When the splitting of a free AlOI molecule into neutral AlO and I fragments is calculated with CCSD(T)//ωB97X-D3(BJ) (remark: not checked against measurements), the BDE at 0 K is 2.96 eV.

We ran B2GP-PLYP-D3(BJ)//ωB97X-D3(BJ) on the gas-phase dissociation SnMe2(OH)2 → SnMe2(OH) + OH (remark: not checked against measurements) and found that its BDE at 0 K is 4.04 eV.

When the gas-phase dissociation Hf(OMe)4(AsH3) → Hf(OMe)4 + AsH3 is calculated with PBE0-D3(BJ)//ωB97X-D3(BJ) (remark: not checked against measurements), the BDE at 0 K is 0.08 eV.

We ran PBE0-D3(BJ)//ωB97X-D3(BJ) on the splitting of a free WCl3Br molecule into neutral WCl3 and Br fragments (remark: not checked against measurements) and found that its BDE at 0 K is 3.25 eV.

When the gas-phase dissociation AuI → Au + I is calculated with r2SCAN-D4//ωB97X-D3(BJ) (remark: not checked against measurements; includes a large, rough spin-orbit shift), the BDE at 0 K is 2.44 eV.

When the gas-phase dissociation Ir(hfac)(CO) → Ir(hfac) + CO (hfac: hexafluoroacetylacetonato) is calculated with B2GP-PLYP-D3(BJ)//ωB97X-D3(BJ) (remark: not checked against measurements), the BDE at 0 K is 3.09 eV.

We ran B2GP-PLYP-D3(BJ)//ωB97X-D3(BJ) on the gas-phase dissociation CH2FCHF → CH2FCF + H (parent molecule: 1,2-difluoroethyl radical) (remark: not checked against measurements) and found that its BDE at 0 K is 3.88 eV.

We ran r2SCAN-D4//ωB97X-D3(BJ) on the gas-phase homolysis Mg(C3H5) → Mg + C3H5• (allyl) (remark: not checked against measurements) and found that its BDE at 0 K is 0.77 eV.

When the gas-phase dissociation La(OH)3 → La(OH)2 + OH is calculated with CCSD(T)//ωB97X-D3(BJ) (remark: not checked against measurements), the BDE at 0 K is 5.21 eV.

We ran ωB97M-V//ωB97X-D3(BJ) on the gas-phase dissociation GeH3(SMe) → GeH2(SMe) + H (remark: not checked against measurements) and found that its BDE at 0 K is 3.39 eV.

When the gas-phase dissociation Zr(NEt2) → Zr + NEt2 is calculated with ωB97M-V//ωB97X-D3(BJ) (remark: not checked against measurements; a ground state's spin is unsure; an atom's spin-orbit lowering may be too small), the BDE at 0 K is 3.37 eV.

We ran r2SCAN-D4//ωB97X-D3(BJ) on the gas-phase dissociation S(OMe)2 → S(OMe) + OCH3 (remark: not checked against measurements) and found that its BDE at 0 K is 2.50 eV.

We ran CCSD(T)//ωB97X-D3(BJ) on RhF(CO)3(g) dissociating to RhF(CO)2(g) and CO(g) (remark: not checked against measurements) and found that its BDE at 0 K is 1.24 eV.

We ran r2SCAN-D4//ωB97X-D3(BJ) on AsH(OH)(g) dissociating to AsH(g) and OH(g) (remark: not checked against measurements) and found that its BDE at 0 K is 3.23 eV.

We ran ωB97M-V//ωB97X-D3(BJ) on the gas-phase dissociation FeCp2 → FeCp + Cp (remark: not checked against measurements; a ground state's spin is unsure) and found that its BDE at 0 K is 4.26 eV.

We ran r2SCAN-D4//ωB97X-D3(BJ) on the gas-phase dissociation AuBr3 → AuBr2 + Br (remark: not checked against measurements; includes a large, rough spin-orbit shift) and found that its BDE at 0 K is 0.96 eV.

We ran PBE0-D3(BJ)//ωB97X-D3(BJ) on the gas-phase dissociation CH2NHMe → NHMe + CH2 (parent molecule: methylaminomethyl radical) (remark: not checked against measurements) and found that its BDE at 0 K is 4.22 eV.

When the splitting of a free MoOBr2 molecule into neutral MoOBr and Br fragments is calculated with CCSD(T)//ωB97X-D3(BJ) (remark: not checked against measurements; some of this molecule's thresholds have a large triples correction), the BDE at 0 K is 3.76 eV.

We ran B2GP-PLYP-D3(BJ)//ωB97X-D3(BJ) on the gas-phase dissociation BH2(NMe3) → BH(NMe3) + H (remark: not checked against measurements; a ground state's spin is unsure) and found that its BDE at 0 K is 4.15 eV.

We ran ωB97M-V//ωB97X-D3(BJ) on the gas-phase dissociation tBu-amd → (CH3)2CNC(CH3)NC(CH3)3 + CH3 (parent molecule: the neutral radical of the N,N'-di-tert-butylacetamidinato ligand) (remark: not checked against measurements) and found that its BDE at 0 K is 0.71 eV.

We ran B2GP-PLYP-D3(BJ)//ωB97X-D3(BJ) on Ir(CO)2(NO)(g) dissociating to Ir(CO)(NO)(g) and CO(g) (remark: not checked against measurements) and found that its BDE at 0 K is 1.37 eV.

When the splitting of a free PbI4 molecule into neutral PbI3 and I fragments is calculated with CCSD(T)//ωB97X-D3(BJ) (remark: not checked against measurements), the BDE at 0 K is 1.54 eV.

When the gas-phase dissociation Ir(acac)(chd) → Ir(acac) + chd (acac: acetylacetonato, chd: 1,3-cyclohexadiene) is calculated with r2SCAN-D4//ωB97X-D3(BJ) (remark: not checked against measurements), the BDE at 0 K is 4.37 eV.

When the gas-phase dissociation ZnEt(OH) → ZnEt + OH is calculated with PBE0-D3(BJ)//ωB97X-D3(BJ) (remark: not checked against measurements), the BDE at 0 K is 4.15 eV.